Calculated properties

* otherwise H-covered Si(001)-2×1, reaction SbH3(g) → SbH2* + H* (dissociative adsorption) at the two atoms of one dimer (bare Si and bare Si), 2.36 nm² cell: transition-state theory on HSE06-D3(BJ)//r²SCAN+rVV10 with a CCSD(T) cluster correction (remark: r2SCAN+rVV10 missed its lab check on barriers) common logarithm of the barrier-crossing frequency per free site, in s⁻¹, from the gas at 1 Torr and 400 °C 4.2, common logarithm of the barrier-crossing frequency per free site, in s⁻¹, from the gas at 1 Torr and 600 °C 3.9, common logarithm of the barrier-crossing frequency per free site, in s⁻¹, from the gas at 1 Torr and 800 °C 3.8, common logarithm of the barrier-crossing frequency per free site, in s⁻¹, from the gas at 1 Torr and 1000 °C 3.7, log10(k/s⁻¹) from the adsorbed state at 400 °C 9.4, log10(k/s⁻¹) from the adsorbed state at 600 °C 10.2
* otherwise H-covered Si(001)-2×1, reaction SbH3(g) → SbH2* + H* (dissociative adsorption) at the two atoms of one dimer (bare Ge and bare Ge), 2.36 nm² cell: transition-state theory on RPBE//r²SCAN+rVV10 (remark: r2SCAN+rVV10 missed its lab check on barriers) common logarithm of the barrier-crossing frequency per free site, in s⁻¹, from the gas at 1 Torr and 400 °C -0.2, common logarithm of the barrier-crossing frequency per free site, in s⁻¹, from the gas at 1 Torr and 600 °C 0.4, common logarithm of the barrier-crossing frequency per free site, in s⁻¹, from the gas at 1 Torr and 800 °C 0.7, common logarithm of the barrier-crossing frequency per free site, in s⁻¹, from the gas at 1 Torr and 1000 °C 1.0
* hydroxylated α-cristobalite SiO2(101) with 4.9 single silanols per nm², etch step (*CH2)2(*O)SiF + H2O(g) → (*CH2)(*O)SiF(OH) + *CH3 (H2O breaking the Si-C back bond; CH2 in place of two of the site's O neighbours), surface area of 1.63 nm² per cell: transition-state theory on ωB97M-V//r²SCAN+rVV10 (remark: r2SCAN+rVV10 missed its lab check on barriers) log10 of the gas-surface reaction rate per open site in s⁻¹ at 1 Torr and 25 °C, gas phase as the initial state -27.1, log10 of the gas-surface reaction rate per open site in s⁻¹ at 1 Torr and 250 °C, gas phase as the initial state -14.8, log10 of the gas-surface reaction rate per open site in s⁻¹ at 1 Torr and 600 °C, gas phase as the initial state -8.1, log10(k/s⁻¹) from the adsorbed state at 25 °C -24.6, log10(k/s⁻¹) from the adsorbed state at 250 °C -8.9, log10(k/s⁻¹) from the adsorbed state at 600 °C -0.5